Calculated properties

r²SCAN run on iron aluminum boride (FeAl2B2) (No. 127) finished: maximum local spin magnetic moment μ_spin within a sphere = 0.73 μ_B, average spin splitting in the highest 1 eV of occupied states = 0.040 eV, avg. spin splitting (CBM to CBM + 1 eV) = 0.016 eV, highest degree of spin polarisation of an electric current = 0.0 %, energy difference E_non-AM − EAM between the most stable non-altermagnetic and altermagnetic orders = 2.4 meV per magnetic atom